Calculated properties

| Crystal | Case | Theory | Remark | Result |
|---|---|---|---|---|
| gaseous Co(SiH3)(CO)3 | name: tricarbonyl(silyl)cobalt | binary-encounter-Bethe (BEB) theory on Hartree-Fock orbitals with an ωB97M-V threshold | not checked against measurements; its ionization threshold is unsure | ionization rate constant K_iz for Maxwellian electrons at T_e = 2 eV 4.2e-16 m³/s |
| gaseous MoOCl(OiPr) | name: chloro(isopropoxo)oxomolybdenum | binary-encounter-Bethe (BEB) theory on G0W0 levels//ωB97X-D3(BJ) | not checked against measurements | ionization rate constant K_iz for Maxwellian electrons at T_e = 2 eV 4.3e-16 m³/s; ionization rate constant K_iz for Maxwellian electrons at T_e = 3 eV 3.6e-15 m³/s; ionization rate constant K_iz for Maxwellian electrons at T_e = 5 eV 2.5e-14 m³/s; ionization rate constant K_iz for Maxwellian electrons at T_e = 10 eV 1.3e-13 m³/s |
| gaseous Te(NHMe)(NEtMe) | name: (ethylmethylamido)(methylamido)tellurium | binary-encounter-Bethe (BEB) theory on Hartree-Fock orbitals with an ωB97M-V threshold | not checked against measurements | ionization rate constant K_iz for Maxwellian electrons at T_e = 2 eV 1e-15 m³/s; ionization rate constant K_iz for Maxwellian electrons at T_e = 3 eV 6.1e-15 m³/s; ionization rate constant K_iz for Maxwellian electrons at T_e = 5 eV 3.2e-14 m³/s; ionization rate constant K_iz for Maxwellian electrons at T_e = 10 eV 1.5e-13 m³/s |
| gaseous TaCl2I | name: dichloroiodotantalum | binary-encounter-Bethe (BEB) theory on G0W0 levels//ωB97X-D3(BJ) | not checked against measurements; a ground state's spin is unsure | ionization rate constant K_iz for Maxwellian electrons at T_e = 2 eV 9e-16 m³/s; ionization rate constant K_iz for Maxwellian electrons at T_e = 3 eV 6e-15 m³/s; ionization rate constant K_iz for Maxwellian electrons at T_e = 5 eV 3.3e-14 m³/s; ionization rate constant K_iz for Maxwellian electrons at T_e = 10 eV 1.5e-13 m³/s |